Simulation summary

We ran MS2 on TiRuNiAl [F-43m] (on the lattice of TiRuRhAl) and found that its electronic density of states near the Fermi level (within about 0.2 eV) is 0.410 states/eV per atom, its average Fermi velocity is 3.504 10⁵ m/s, its spin polarisation near the Fermi level is 61.63 % and its largest local magnetic moment (spin contribution) is 0.659 μB.